{"compound": "orthorhombic Ra₂MgO₃", "space_group": "Immm", "method": "r2SCAN+rVV10", "crystallographic density Dx [g cm⁻³]": 7.70, "formation energy ΔEcp relative to the most competing phases [meV atom⁻¹]": 200, "energy of cohesion [eV atom⁻¹]": 4.81}
{"compound": "tetragonal Be₂SnSiAs₄", "space_group": "I4̄", "method": "r2SCAN meta-GGA", "lattice thermal conductivity κa at 300 K from r2SCAN BTE calculations [W/m·K]": 37.08, "lattice contribution to the thermal conductivity along b at 300 K (Boltzmann transport, r2SCAN meta-GGA) [W/m·K]": 37.08, "κL,c(300 K) from DFT (r2SCAN) + phonon BTE [W/m·K]": 30.08, "Λ50 at 300 K (phonon BTE, r2SCAN) [nm]": 331.6, "isotope-pure κph at T = 300 K, averaged over directions (BTE, r2SCAN) [W/m·K]": 36.83, "four-phonon scattering fraction for heat-carrying modes at 300 K from the Boltzmann transport equation with r2SCAN [%]": 6.3}
{"compound": "tetragonal NaPt₄Ge₂", "space_group": "P4₂/mnm", "method": "r2SCAN meta-GGA", "calculated energy gap [eV]": 0.0}
{"compound": "Hg2ZnSe3", "space_group": "Imm2", "method": "r2SCAN meta-GGA", "crystallographic density Dx [g cm⁻³]": 7.20, "formation energy ΔEcp relative to the most competing phases [meV atom⁻¹]": 14, "energy of cohesion [eV atom⁻¹]": 2.11, "Fermi-level density of states [per eV per atom]": 0.00}
{"compound": "TiP-type HfAs", "method": "r2SCAN+rVV10", "E_form [eV atom⁻¹]": -1.2}
{"compound": "tetragonal ordered Cd₀.₈Zn₀.₂Te", "space_group": "I4̄", "method": "r2SCAN+rVV10", "volume per atom [Å^3/atom]": 33}
{"compound": "orthorhombic Ba₇In₃O₂", "space_group": "Cmmm", "method": "r2SCAN meta-GGA", "compression modulus [GPa]": 33}
{"compound": "Zn2V2O7", "space_group": "C2/c", "system": "temperature: 300", "method": "Boltzmann equation in PET-OMat, on a structure that the potential relaxed and DFT didn't", "average κL at 300 K (MLIP, BTE) [W/m·K]": 2.62, "largest principal value of the lattice thermal conductivity tensor at 300 K (machine learning interatomic potential, phonon BTE) [W/m·K]": 2.91, "lattice thermal conductivity along the least conductive direction at 300 K (BTE, machine-learned potential) [W/m·K]": 2.38, "κph anisotropy ratio (max/min, 300 K, MLFF + BTE)": 1.23, "isotopically pure mean κL at 300 K (MLIP, BTE) [W/m·K]": 2.63, "MLIP-BTE average phonon linewidth normalized by frequency at 300 K [%]": 3.64}